Calculations on TaNbAsP [Imm2] (+1% biaxial strain in the (100) plane) with DFT-LDA yield an average volume per atom of 16.3 Å3/atom.
Calculations on O3-type sodium chromium oxide (on the lattice of NaNiO2) with r2SCAN meta-GGA yield a magnetization M of 0.75 μ_B/atom.